SrRhGe(101) slab (Pnma, #62) by DFT-r2SCAN → electron work function 2.12 eV
W5Si3(211) slab (I4/mcm, #140) by DFT-r2SCAN → electron work function 4.59 eV
AgCuO2(100) slab (C2/m, #12) by DFT-r2SCAN → electron work function 5.82 eV
Th3Si2 (P4/mbm), (110) surface by DFT-PBE → electron work function 2.97 eV